First-principles data

Al3PAsSb (space group C2221), neutral Sb-on-P antisite, 24-atom cell, from the pure elements / optB88-vdW (remark: doubtful: it includes the strain energy of another functional's geometry) / formation energy E_f: 1.53 eV
CaIn2 (space group P63/mmc, #194), Ag_In, 25% Ag / r2SCAN / DOS within ~0.4 eV of EF: 0.459 states/eV per atom
Ta4W3Ru (space group Pmmm, #47) / HSE06 / DOS within ~0.4 eV of EF: 0.406 states/eV per atom
ZrGeO4 (space group I41/a), Ni substituting for Zr, 1 in 4 / AM05 (remark: doubtful: it includes the strain energy of another functional's geometry) / substitution energy E_sub: 11.44 eV
LiSr2SiO4F (space group P21/m, #11) / r2SCANh / calculated largest energy gap near the Fermi level: 6.709 eV / calculated HOMO-LUMO gap: 6.709 eV
Ni2AuAg3Pd6In3 (space group Cm, #8) / r2SCAN / mean bond length at the Au site for 12-fold coordination: 2.830 angstrom / mean bond length at the Ni site for 12-fold coordination: 2.791 angstrom
CdGa4Sb4Se (space group Cm) / r2SCAN+D3(BJ)-ATM / calculated largest energy gap near the Fermi level: 0.469 eV / calculated HOMO-LUMO gap: 0.469 eV
Sc6Zn2Cd3Si (space group Amm2, #38) / r2SCAN+D3(BJ) / DOS within ~0.4 eV of EF: 0.689 states/eV per atom / mixing energy relative to Sc6Zn5Si and Sc6Cd5Si in the Cmmm structure: 20.27 meV/atom